First-principles data

ScGaAlN3 (P3m1); PBEsol; conduction-band effective mass: 0.46 m_0
Zn6S2Te3Se (P1); GLLB-SC; conduction-band effective mass: 0.13 m_0